Calculated properties

cubic In<sub>2</sub>Rh<sub>6</sub>C [Fm-3m, No. 225] / r2SCAN / volume per atom: 14.2 Å³ per atom
Ru-1212 (RuCu<sub>2</sub>GdSr<sub>2</sub>O<sub>8</sub>) [P4/mmm, No. 123] / r²SCAN+U / E<sub>f</sub>: -2.19 eV per atom
orthorhombic Zn<sub>3</sub>AuLa<sub>2</sub> [Pmm2, No. 25] / r2SCAN / 450 nm reflectance: 51 % / 550 nm reflectance: 63 % / 633 nm reflectance: 63 % / 650 nm reflectance: 64 %
monoclinic FeAsSe [P2<sub>1</sub>, No. 4] / r2SCAN / number of 3d electrons per iron atom in filled states: 7.0 / barycentre of the filled part of the Fe 3d band referenced to the valence band edge E<sub>v</sub>: -1.36 eV / number of 4s electrons per arsenic atom in filled states: 1.7 / barycentre of the filled part of the As 4s band referenced to the valence band edge E<sub>v</sub>: -10.72 eV / number of 4p electrons per arsenic atom in filled states: 3.4 / barycentre of the filled part of the As 4p band referenced to the valence band edge E<sub>v</sub>: -3.33 eV
monoclinic PaLiCl<sub>6</sub> [C2/m, No. 12] / r²SCAN+rVV10 / effective hole mass m<sub>h</sub> parallel to [10−1]: 1.6 m0 / effective hole mass m<sub>h</sub> parallel to [101]: 4.1 m0 / hole mass along the b-axis: 7.7 m0
triclinic C<sub>22</sub>H<sub>30</sub>CdCl<sub>2</sub>N<sub>10</sub>O<sub>6</sub>S<sub>2</sub> [P-1, No. 2] / r²SCAN+rVV10 / mean Bader basin volume V<sub>Bader</sub> of Cl: 32.3 Å^3
monoclinic HgRbIF<sub>2</sub> [P2<sub>1</sub>/m, No. 11] / r²SCAN+rVV10 / DOS effective mass m<sub>d</sub>* of the conduction band: 0.63 m0 / conduction band effective density of states N<sub>c</sub> at 300 K: 1.3e+19 cm⁻³ / energy separation to the next conduction band: 1.40 eV / hole effective mass: 7.3 m0 / DOS effective mass m*<sub>DOS</sub> (holes): 15 m0 / valence-band effective DOS at 300 K: 1.4e+21 cm⁻³
monoclinic Ga<sub>2</sub>PdBa<sub>8</sub> [C2/m, No. 12] / r²SCAN+rVV10 / product of resistivity and electron mean free path along the least favourable axis: 144 ×10⁻¹⁶ Ω m² / degree of spin polarization of the current: 3 %
orthorhombic SnInLaCa [Pmmm, No. 47] / r2SCAN / Fermi-level DOS projected onto Ca 3d orbitals (per eV per Ca atom): 0.21 / Fermi-level DOS projected onto La 5d orbitals (per eV per La atom): 0.56 / Fermi-level DOS projected onto La 4f orbitals (per eV per La atom): 0.11 / Fermi-level DOS projected onto In 5s orbitals (per eV per In atom): 0.042 / Fermi-level DOS projected onto In 5p orbitals (per eV per In atom): 0.34 / Fermi-level DOS projected onto Sn 5s orbitals (per eV per Sn atom): 0.031
rhombohedral K<sub>2</sub>BaS<sub>2</sub>O<sub>8</sub> [R-3m, No. 166] / r2SCAN / E<sub>f</sub>: -2.24 eV per atom
orthorhombic SnCa<sub>2</sub>Se<sub>4</sub> [Pnma, No. 62] / r²SCAN+rVV10 shifted to the HSE06 gap / n<sub>a</sub>(589 nm): 2.43 / index of refraction for b-polarized light (589 nm): 2.40 / real part of the refractive index for E ∥ c at 589 nm: 2.56
monoclinic HoDyO<sub>2</sub>Te [P2<sub>1</sub>/m, No. 11] / r2SCAN / electron effective mass: 0.65 m0